DFT results

| Crystal | Symmetry | System | Method | Remark | Surface formation energy [J/m²] |
|---|---|---|---|---|---|
| intermetallic Ca4Zn3In | I4/mmm | (100) surface plane, 7.8 Å film | hybrid DFT (HSE06) | doubtful: it includes the strain energy of another functional's geometry | 0.72 |
| titanium iron cobalt antimonide Ti2FeCoSb2 | I-42d | (110) surface plane, 4.1 Å film | DFT (r2SCAN) | doubtful: it includes the strain energy of another functional's geometry | 1.65 |
| barium copper aluminum silicide BaCuAlSi2 | I-4m2 | (100) surface plane, 8.7 Å film | DFT-LDA | doubtful: it includes the strain energy of another functional's geometry | 0.96 |
| cobalt nickel silicide Co3Ni2Si5 | P4/mmm | (110) surface plane, 5.9 Å film | DFT (PBEsol) | - | 1.01 |
| Rh2YB2C | I4/mmm | (100) surface plane, 3.7 Å film | hybrid DFT (HSE06) | doubtful: it includes the strain energy of another functional's geometry | 1.95 |
| YbBr2 (ytterbium(II) bromide) | Pbcn | (010) surface plane, 8.1 Å film | DFT (PBEsol) | - | 0.32 |
| ZnInGeAs3 | Cm | (010) surface, 8.2 Å film | MACE-MPA-0 (machine-learned potential) | - | 0.45 |
| intermetallic Ir2PtNiAl4 | P4mm | (110) surface plane, 6.2 Å film | MACE-MPA-0 (machine-learned potential) | - | 1.59 |
| intermetallic TiCo | Cmcm | (001) surface plane, 4.0 Å film | PET-OMat-S (machine-learned potential) | - | 1.90 |
| triclinic copper tungstate | - | (110) surface plane, 6.9 Å film | DFT-LDA | not the ground state; doubtful: it includes the strain energy of another functional's geometry | 1.11 |
| intermetallic Ca2MgPd2 | Immm | (100) surface plane, 8.6 Å film | mBEEF | doubtful: it includes the strain energy of another functional's geometry | 0.91 |
| FePd2Ni6 | C2/m | (001) surface, 10.8 Å film | DFT (PBEsol) | - | 2.12 |
| LuNbO4 | C2/m | (001) surface, 13.5 Å film | CHGNet 0.3.0+D3(BJ) (machine-learned potential) | - | 1.08 |
| Ag2HgSiSe3Te | Cm | (010) surface, 4.2 Å film | r²SCAN+SOC | doubtful: it includes the strain energy of another functional's geometry | 0.29 |
| intermetallic MnNiSn | P6_3/mmc | (10-10) surface plane, 11.2 Å film | DFT-LDA | doubtful: it includes the strain energy of another functional's geometry | 1.87 |
| TiNb2Si2 | P4/mbm | (101) surface, 9.2 Å film | hybrid DFT (HSE06) | doubtful: it includes the strain energy of another functional's geometry | 2.90 |